## SmRhSn (space group P-62m, hexagonal)
r²SCAN results
⟨V_Bader⟩(Sm): 18.3 Å3
⟨V_Bader⟩(Rh): 23.3 Å3
⟨V_Bader⟩(Sn): 23.4 Å3

## K2LiRh3F12 (space group R-3m, rhombohedral)
r²SCAN results
⟨V_Bader⟩(K): 23.5 Å3
⟨V_Bader⟩(Li): 2.9 Å3
⟨V_Bader⟩(Rh): 12.1 Å3
⟨V_Bader⟩(F): 14.5 Å3

## ZrV2Pd9 (space group R-3m, rhombohedral)
r²SCAN results
⟨V_Bader⟩(Zr): 12.0 Å3
⟨V_Bader⟩(V): 10.4 Å3
⟨V_Bader⟩(Pd): 16.5 Å3

## Sc12NbC7 (space group R-3, rhombohedral)
r²SCAN results
⟨V_Bader⟩(Sc): 13.4 Å3
⟨V_Bader⟩(Nb): 12.0 Å3
⟨V_Bader⟩(C): 17.8 Å3

## KTaV2O8 (space group Pnma, orthorhombic)
r²SCAN results
⟨V_Bader⟩(K): 20.9 Å3
⟨V_Bader⟩(Ta): 9.0 Å3
⟨V_Bader⟩(V): 7.6 Å3
⟨V_Bader⟩(O): 16.7 Å3

## SrAu6Ge2 (space group P4/mmm, tetragonal)
r²SCAN results
⟨V_Bader⟩(Sr): 18.5 Å3
⟨V_Bader⟩(Au): 20.6 Å3
⟨V_Bader⟩(Ge): 18.1 Å3

## Ba3Rh2WO9 (space group P63/mmc, hexagonal)
r²SCAN results
⟨V_Bader⟩(Ba): 21.6 Å3
⟨V_Bader⟩(Rh): 11.5 Å3
⟨V_Bader⟩(W): 8.6 Å3
⟨V_Bader⟩(O): 11.9 Å3

## Ag2CuGeTe4 (space group I-4, tetragonal)
r2SCAN+rVV10 results
⟨V_Bader⟩(Ag): 24.5 Å3
⟨V_Bader⟩(Cu): 16.6 Å3
⟨V_Bader⟩(Ge): 21.1 Å3
⟨V_Bader⟩(Te): 36.0 Å3

## TiVWMn (space group F-43m, cubic)
r²SCAN results
⟨V_Bader⟩(Ti): 9.8 Å3
⟨V_Bader⟩(V): 11.5 Å3
⟨V_Bader⟩(W): 20.3 Å3
⟨V_Bader⟩(Mn): 14.3 Å3

## Ni12PtGa3 (space group P4/mmm)
r²SCAN results
⟨V_Bader⟩(Ni): 10.9 Å3
⟨V_Bader⟩(Pt): 16.3 Å3
⟨V_Bader⟩(Ga): 11.1 Å3

## C8H8K2O8Zn (space group C2/c, monoclinic)
r2SCAN+rVV10 results
⟨V_Bader⟩(K): 20.3 Å3
⟨V_Bader⟩(Zn): 10.4 Å3
⟨V_Bader⟩(H): 6.5 Å3
⟨V_Bader⟩(C): 6.7 Å3
⟨V_Bader⟩(O): 17.2 Å3

## K4Au2BiAs (space group Amm2, orthorhombic)
r2SCAN+rVV10 results
⟨V_Bader⟩(K): 23.4 Å3
⟨V_Bader⟩(Au): 35.3 Å3
⟨V_Bader⟩(Bi): 49.0 Å3
⟨V_Bader⟩(As): 39.8 Å3

## Y3CuGa12 (space group P4/mmm, tetragonal)
r²SCAN results
⟨V_Bader⟩(Y): 15.4 Å3
⟨V_Bader⟩(Cu): 14.0 Å3
⟨V_Bader⟩(Ga): 19.4 Å3

## Hf2Ni3Rh3 (space group Pmmm, orthorhombic)
r²SCAN results
⟨V_Bader⟩(Hf): 11.8 Å3
⟨V_Bader⟩(Ni): 12.7 Å3
⟨V_Bader⟩(Rh): 16.6 Å3

## C2H8Cl5Hg2N (space group P21/c, monoclinic)
r2SCAN+rVV10 results
⟨V_Bader⟩(N): 10.4 Å3
⟨V_Bader⟩(H): 5.5 Å3
⟨V_Bader⟩(Hg): 21.3 Å3
⟨V_Bader⟩(C): 9.9 Å3
⟨V_Bader⟩(Cl): 30.9 Å3

## MgMn2Te4 (space group Fd-3m)
r2SCAN+rVV10 results
⟨V_Bader⟩(Mg): 7.6 Å3
⟨V_Bader⟩(Mn): 13.2 Å3
⟨V_Bader⟩(Te): 41.6 Å3